rock-salt CsCl (110) surface, 12.2 Å slab | r2SCAN+rVV10 (remark: doubtful: it includes the strain energy of another functional's geometry) | surface energy: 0.27 J/m2
B3SbAs2 (010) surface in Imm2, 5.2 Å slab | PBEsol | surface energy: 1.64 J/m2
ordered In0.2Al0.8Sb (11-20) surface in R3m, 6.7 Å slab | r2SCAN (remark: doubtful: it includes the strain energy of another functional's geometry) | surface energy: 0.61 J/m2
w-BN (10-10) surface in P63mc, 13.2 Å slab | PET-OMAD-S (machine-learned potential) | surface energy: 2.28 J/m2
cubic PdSe2 (001) surface, 6.2 Å slab | MACE-MPA-0 (machine-learned potential) | surface energy: 0.17 J/m2
WMo in Cmmm, (100) surface, 9.5 Å film | PBE | surface energy: 3.59 J/m2
ordered ZnS0.5Se0.5 (11-20) surface in P3m1, 5.9 Å slab | PET-OMAD-S (machine-learned potential) | surface energy: 0.41 J/m2
ordered Ta0.5Nb0.5C (110) surface in P4/mmm, 8.9 Å slab | MACE-MPA-0 (machine-learned potential) | surface energy: 1.74 J/m2
MgLiSn (110) surface in F-43m, 9.0 Å slab | PBEsol | surface energy: 0.48 J/m2
V2STe2 (11-20) surface in P-6m2, 3.8 Å slab | PBEsol | surface energy: 0.78 J/m2
LaTaO4 in P2/c, (010) surface, 5.7 Å film | vdW-DF-C09 | surface energy: 0.90 J/m2
In2GaAs2Sb (100) surface in Imm2, 6.5 Å slab | MACE-MPA-0 (machine-learned potential) | surface energy: 0.45 J/m2
ordered AlP0.5As0.5 (010) surface in Cm, 4.0 Å slab | SevenNet-0 (machine-learned potential) | surface energy: 0.56 J/m2
Na2PbO2 (010) surface in P212121, 6.8 Å slab | r2SCAN (remark: doubtful: it includes the strain energy of another functional's geometry) | surface energy: 1.00 J/m2
MgGeN2 (11-20) surface in P3m1, 9.6 Å slab | MACE-MPA-0 (machine-learned potential) | surface energy: 1.24 J/m2
WGeSi in I4mm, (110) surface, 9.2 Å film | PBE (remark: doubtful: it includes the strain energy of another functional's geometry) | surface energy: 1.91 J/m2
HfNbO4 (100) surface in Pmmn, 3.6 Å slab | PW91 (remark: doubtful: it includes the strain energy of another functional's geometry) | surface energy: 0.71 J/m2
W2MoSi6 in Fmmm, (100) surface, 4.5 Å film | WC (remark: doubtful: it includes the strain energy of another functional's geometry) | surface energy: 2.53 J/m2
SrCaTi2O6 (100) surface in I-42m, 10.8 Å slab | PET-OMat-S (machine-learned potential) | surface energy: 0.79 J/m2
Mn3Sn (0001) surface in P63/mmc, 4.3 Å slab | PBE (remark: doubtful) | surface energy: 1.47 J/m2
Hf2ZrC3 (10-10) surface in P-3m1, 8.5 Å slab | PBEsol | surface energy: 4.22 J/m2
CoNi2Si6 in Immm, (001) surface, 11.4 Å film | PBE (remark: doubtful: it includes the strain energy of another functional's geometry) | surface energy: 1.29 J/m2
CrB-type ZrSi (001) surface, 17.0 Å slab | PBE | surface energy: 1.77 J/m2
Te in Cmmm, (100) surface, 6.8 Å film | r2SCAN (remark: doubtful: it includes the strain energy of another functional's geometry) | surface energy: 0.16 J/m2
Hg2ZnTe3 (010) surface in Imm2, 6.9 Å slab | r2SCAN | surface energy: 0.18 J/m2
MgCd2C3N6 in C2/m, (010) surface, 10.3 Å film | SevenNet-0 (machine-learned potential) | surface energy: 0.37 J/m2
Cs2CuNbSe4 (100) surface in Fddd, 7.2 Å slab | PBE (remark: doubtful: it includes the strain energy of another functional's geometry) | surface energy: 0.76 J/m2
NaCl-type SnSe (110) surface, 18.9 Å slab | r2SCAN | surface energy: 0.31 J/m2
BiPd (11-20) surface in P63/mmc, 8.6 Å slab | WC (remark: doubtful: it includes the strain energy of another functional's geometry) | surface energy: 0.90 J/m2
PbSi3CGe3 (010) surface in Cm, 3.8 Å slab | MACE-MPA-0 (machine-learned potential) | surface energy: 0.69 J/m2
AlGaO3 (11-20) surface in R3c, 4.9 Å slab | LDA | surface energy: 1.96 J/m2
InBAsP (100) surface in Pmn21, 7.4 Å slab | PBEsol | surface energy: 0.66 J/m2